{"compound": "Tl2ZnF4 (thallium zinc fluoride)", "space_group": "I4/mmm", "system": "biaxially strained by +2% in the (001) plane", "method": "PBEsol", "median optical transition energy [eV]": 7.097, "strain-induced change in total energy [meV/atom]": 2.389, "average of the two in-plane principal stresses (tension taken as positive) [GPa]": 1.394}